Simulation summary

Within r2SCAN, the AgMo/HfSiO4 interface (remark: a learned potential made the glass) is found to have a work function of the metal surface exposed by separating the interface of 3.97 eV and an unrelaxed work of separation of 0.422 J/m².